gas-phase reaction CHCCHCCCHCHO → CHCCHCCCHCO + H by a collision-limit estimate on CCSD(T)//PBE0-D3(BJ) with Lindemann falloff (remark: not checked against measurements) -> log10 of an upper bound on the rate constant in s⁻¹ (300 °C, in 100 Pa of N2) -11.8
hexagonal gallium mononitride, complex of a F atom occupying a N lattice site and H in an interstitial position, ground-state structure at each charge state q by DD-r2SCAN (remark: the pair may not be bound; not checked against measurements) -> transition level above valence band (+3/+1) 1.33 eV, pressure coefficient of the transition level's height above the valence band (+3/+1) -11 meV/GPa, pressure coefficient of the transition level's depth below the conduction band (+3/+1) 49 meV/GPa
ferroelectric orthorhombic hafnium(IV) oxide, Ba atom occupying a Hf lattice site, chemical potentials referenced to the elemental phases by hybrid DFT (HSE06) (remark: a hybrid suits this metal reservoir poorly; not checked against measurements) -> formation energy with Fermi level in mid gap 6.00 eV, most stable charge with Fermi level in mid gap -2 e, formation energy with Fermi level at valence band top (charge 0) 9.59 eV, formation energy with Fermi level at valence band top (charge -1) 10.61 eV, formation energy with Fermi level at valence band top (charge -2) 12.07 eV
β-Si3N4(0001) with 6.0 OH and 6.0 NH per nm², etch step (*N)2(*NH)Si(OH) + H2O(g) → (*N)2Si(OH)2···*NH2 (H2O adding across the Si-N back bond (to *NH), with a neighbouring group of the surface as the proton's relay), 1.50 nm² cell by transition-state theory on HSE06-D3(BJ)//r2SCAN+rVV10 with a CCSD(T) cluster correction (remark: r2SCAN+rVV10 missed its lab check on barriers; the surface is metastable, as it has a lower form) -> log10 of the rate of crossing the barrier in s⁻¹ (from the gas at 1 Torr, per free site, 25 °C) -23.2, log10 of the rate of crossing the barrier in s⁻¹ (from the gas at 1 Torr, per free site, 250 °C) -12.8, log10 of the rate of crossing the barrier in s⁻¹ (from the gas at 1 Torr, per free site, 600 °C) -7.2, log10 of the rate constant of crossing the barrier in s⁻¹ (from the adsorbed state, 25 °C) -20.9, log10 of the rate constant of crossing the barrier in s⁻¹ (from the adsorbed state, 250 °C) -7.1, log10 of the rate constant of crossing the barrier in s⁻¹ (from the adsorbed state, 600 °C) 0.2
gas-phase reaction AlMe2(NiPr2) → AlHMe2 + iPrN=CMe2 by ωB97M-V//PBE0-D3(BJ) (remark: not checked against measurements) -> reaction enthalpy at 298 K 157.3 kJ/mol, Gibbs energy of reaction at 298 K and 1 bar 99 kJ/mol, Gibbs energy of reaction at 500 K and 1 bar 59 kJ/mol, Gibbs energy of reaction at 700 K and 1 bar 20 kJ/mol
nickel (space group Fm-3m), O in an interstitial position, ferromagnetic state, most favorable site, O–Ni coordination number 6 by RPBE -> shortest O-Ni distance 1.92 Å, distance of O from the nearest ideal Ni site 1.78 Å
reaction Ir(CO)(PF3)(g) + e⁻ → Ir(CO)⁺(g) + PF3(g) + 2e⁻ by CCSD(T)//ωB97X-D3(BJ) (remark: not checked against measurements) -> thermochemical threshold energy at 0 K 10.51 eV
wurtzite Al0.83Sc0.17N with Gd on 16.7% of the cation sites, stress-free, one quasi-random Al32Sc8Gd8N48 cell, lowest unconstrained path found for polarization reversal in 48 formula units by DFT (LDA) (remark: not checked against measurements) -> switching barrier 44.6 meV per formula unit
TiCl4 adsorbed on W(110), with half a layer of O in threefold hollows (2×1), coverage 0.88 per nm², intact by RPA@PBEsol//r2SCAN+rVV10 (remark: not checked against measurements; partly dissociated, with a bond stretched by over 18%; at best metastable, as a reacted form is lower in r2SCAN+rVV10) -> adsorption energy (negative if bound) -1.55 eV
the reaction SiHF3* → SiHF2* + F* on Ni/Si-terminated NiSi(010) (axes b < a < c) by RPBE//rev-vdW-DF2 (remark: the saddle has no imaginary mode on a rigid slab) -> energy of the transition state relative to the gas-phase reactant 0.53 eV
diamond cubic Si (space group Fd-3m), Ir on Si's site, charge +1, no free-carrier scattering, 1e20 defects/cm³ by PBEsol (partly with r2SCAN force constants) + T-matrix and Boltzmann transport (remark: the same calculation in r2SCAN missed its lab check on dopants that give free carriers; from a small supercell, whose images affect the defect strongly) -> mean phonon-defect scattering rate (1 THz) 1.8 ns⁻¹, mean phonon-defect scattering rate (1.5 THz) 22 ns⁻¹, mean phonon-defect scattering rate (2 THz) 540 ns⁻¹, mean phonon-defect scattering rate (3 THz) 66 ns⁻¹, mean phonon-defect scattering rate (4 THz) 74 ns⁻¹, mean phonon-defect scattering rate (6 THz) 85 ns⁻¹
the gas-phase dissociation Rh(iPr-amd)(CO)2⁻ → Rh(CO)2⁻ + iPr-amd, iPr-amd: N,N'-diisopropylacetamidinato by ωB97M-V//ωB97X-D3(BJ) (remark: not checked against measurements) -> dissociation energy at 0 K 2.44 eV
fcc elemental rhodium, substitutional Pt atom by DFT (PBEsol) (remark: this method missed its lab check) -> relaxation volume 1.5 Å³, slope of the formation energy with tensile biaxial strain in the (111) plane -40 meV/%, slope of the formation energy with tensile strain under uniaxial stress along [100] -11 meV/%
one Ti atom on a free-standing pristine NbS2 monolayer with the trigonal prismatic 1H structure by rev-vdW-DF2 (remark: not checked against measurements) -> barrier to pass through the sheet from where it lands 3.21 eV
MoO2Cl2 adsorbed on hydroxylated bixbyite Y2O3(111), with 3.1 bridging OH per nm², coverage 0.52 per nm², intact by ωB97M-V//r2SCAN+rVV10 (remark: not checked against measurements; at best metastable, as a reacted form is lower in r2SCAN+rVV10) -> adsorption energy (negative if bound) -2.91 eV
amorphous SiOCN with 11 at.% H (Si40O40N18C10H14 model), one NH3 molecule, guest in the most stable position of one cell, its centre 2.25 Å from the nearest atom of the empty glass, nearest guest–host pair H–O at 2.10 Å by r2SCAN on r2SCAN+rVV10 geometries (remark: not checked against measurements; the glass is a bond-switching model) -> solution energy (from the free gas, negative if bound) -0.46 eV